With DFT-PBEsol, we obtain for CoPd2Zn in P4mm a mean density of states in a window of roughly ±0.2 eV centred on EF of 0.794 states/eV per atom, an average Fermi velocity of 3.123 10⁵ m/s, a spin polarization near the Fermi level of -52.84 % and a max. atomic spin moment ms of 1.652 Bohr magnetons. With BLYP, we obtain for Au2InBi2 in P63/mmc (at 6 GPa) a mean density of states in a window of roughly ±0.2 eV centred on EF of 0.339 states/eV per atom. Calculations on Hf3IrPdIn3 in P-6 ((11-20) biaxial strain, ε = +1%) with BEEF-vdW yield a mean density of states in a window of roughly ±0.2 eV centred on EF of 0.411 states/eV per atom. With vdW-DF-cx, we obtain for Lu3As2Se in P-3m1 a mean density of states in a window of roughly ±0.2 eV centred on EF of 0.229 states/eV per atom. Calculations on TaGe2 in C2/m with DFT-PBEsol yield a mean density of states in a window of roughly ±0.2 eV centred on EF of 0.534 states/eV per atom. Calculations on LaGe3 in P63/mmc with OFR2 (remark: doubtful) yield a mean density of states in a window of roughly ±0.2 eV centred on EF of 0.344 states/eV per atom. With vdW-DF-cx, we obtain for Cu2TeS in Cmc21 a mean density of states in a window of roughly ±0.2 eV centred on EF of 0.239 states/eV per atom. Calculations on Pd7Sb in Fm-3m with DFT (LDA) yield a mean density of states in a window of roughly ±0.2 eV centred on EF of 1.228 states/eV per atom.